| crystal | symmetry | case | theory | remark | result |
|---|---|---|---|---|---|
| Au2Cu2In3Sn | Pmm2 | - | DFT-PBEsol | - | density of states within about 0.4 eV of the Fermi level 0.338 states/eV per atom |
| TaAsP | P4/mmm | 1/1 superlattice | DFT-PBE | - | density 10.11 g/cm³; mean distance to the nearest neighbour 2.706 Å; lattice constant a 3.361 Å; lattice constant c 8.339 Å; mean distance from As to its 10 nearest neighbours 2.775 Å; mean distance from P to its 10 nearest neighbours 2.749 Å |
| ordered Sc0.5Al0.5BN2 | P3m1 | 2/2 superlattice | PET-OMAD-S (machine-learned potential) | - | volume 9.0 Å³ per atom |
| InAl2As2Bi | P3m1 | - | DFT-PBEsol | - | energy of formation -0.13 eV per atom |
| TaSbNb2C2S2 | Pmm2 | 1/1 superlattice | PBE+rVV10L | doubtful: it includes the strain energy of another functional's geometry | energy of formation -0.35 eV per atom |
| HgZnSiSe4 | I-4 | - | DFT-PBEsol | - | lattice constant a 5.435 Å; lattice constant c 11.50 Å; density 5.964 g/cm³; mean distance to the nearest neighbour 2.379 Å; mean distance from Se to its 3 nearest neighbours 2.479 Å |
| PtS2 | - | sheet, two layers, parallel, S over S | DFT (LDA) | - | ionization potential 6.25 eV |
| GeC (germanium carbide) | - | ultrathin sheet, bilayer, parallel stacking, C over C | DFT (LDA) | - | electron affinity 3.35 eV |
| TiAlW4 | Cmmm | 1 + 1 superlattice | PET-OMat-S (machine-learned potential) | - | volume 16.0 Å³ per atom |
| Mn2NiCuBiSb | P-4m2 | 2/2 superlattice | DFT-PBE | - | density of states within about 0.4 eV of the Fermi level 0.325 states/eV per atom; spin polarisation near the Fermi level 5.49 %; largest spin moment on one atom 3.990 μB |
| Mn2CuCoGe2 | P-6m2 | - | DFT (LDA) | - | net moment 1.05 μB per atom |
| In2Al2P2BiSb | Pm | 1/1 superlattice | DFT-PBE | - | density of states within about 0.4 eV of the Fermi level 0.187 states/eV per atom |